Computed values

At the r2SCAN level, beta-Sr2SiO4 in P21/c shows an average Sr Bader charge of 1.63 e, an average Si Bader charge of 3.29 e and an average O Bader charge of -1.64 e.
At the r²SCAN+rVV10 shifted to the HSE06 gap level, Tl4Sm3DyS8 in R-3m (remark: 4f levels left out) shows a calculated absorption threshold measured from the band-gap energy of 0.94 eV, a photon energy at which the direct absorption coefficient reaches 10 μm⁻¹ of 3.76 eV, a coefficient of direct absorption for 589 nm light of 0.00 per μm and an ideal PCE at 0.5 μm absorber thickness (direct transitions only) of 2.7 %.
At the r²SCAN shifted to the HSE06 gap level, Ag3Sc3HfSe8 in R-3m shows an ordinary refractive index at 589 nm of 3.44 and an index of refraction for c-polarized light (589 nm) of 3.10.
According to r²SCAN+rVV10, C30H22N2S6 in P-1 has a calculated minimum vertical gap between the valence and conduction bands of 0.24 eV.
At the r2SCAN level, BaZrF6 in Cmme shows an absolute value of eQV_zz/h at the zirconium nucleus of 35.3 MHz and a maximum zirconium nuclear quadrupole resonance (NQR) frequency of 10.0 MHz.
At the r2SCAN level, MgSO4·H2O in C2/c shows an average Mg Bader charge of 1.79 e, an average H Bader charge of 0.65 e, an average S Bader charge of 4.13 e and an average O Bader charge of -1.44 e.
At the r2SCAN level, CrNi9In2 in P4/mmm shows a d ln M/d ln V of 2.54 and an incompressibility K of 179 GPa.
At the r2SCAN level, Co3Al4 in R-3m shows a shortest Co–Co bond length of 2.37 Å and a minimum cobalt–aluminum bond distance d_min of 2.38 Å.
According to r²SCAN+U, GaVO3 in Pnma has a minimum gallium–oxygen bond distance d_min of 1.87 Å and a minimum vanadium–oxygen bond distance d_min of 1.94 Å.
According to r²SCAN shifted to the HSE06 gap, YAgSeS in Cmm2 has a refractive index at 589 nm for light polarized along a of 2.91, a refractive index n_b at 589 nm of 2.96 and an index of refraction for c-polarized light (589 nm) of 2.90.
According to r²SCAN+rVV10, Tl2CaCl4 in Pbca has a Bader volume averaged over Tl sites of 33.9 Å3, a Bader volume averaged over Ca sites of 12.8 Å3 and a Bader volume averaged over Cl sites of 33.6 Å3.
According to r²SCAN+rVV10, Sb-121 Mossbauer data on Ba4Sb3 in I-43d has an antimony isomer shift referenced to InSb of 0.75 mm/s, an antimony nuclear quadrupole coupling e²Qq of -0.95 mm/s, an antimony electric field gradient (V_zz) of 2.17 ×10²¹ V/m² and an EFG asymmetry (Sb) of 0.00.